Calculated properties

We ran PBE0 on the Y_Hf-N_O complex in monoclinic HfO2 (remark: the host may rearrange around N_O–Y_Hf(+1)) and found that its binding energy Eb for N_O^{+2} + Y_Hf^{-1} -> (N_O–Y_Hf)^{+1} (positive = bound) is 0.56 eV.